Computed values

Formula; Symmetry; Theory; Remark; ΔH_mix relative to Pb₅SSe₄ (Immm) and Pb₅STe₄ (Immm) [meV atom⁻¹]
ordered PbS₀.₂Te₀.₆Se₀.₂; Imm2, #44; BLYP; doubtful: the cell and its end members may not have kept one structure; 8.287